HSE06@PBE gives corundum-type gallium oxide a theoretical electronic band gap of 4.45 eV. When it is measured, the band gap is 5.1 eV (α, corundum).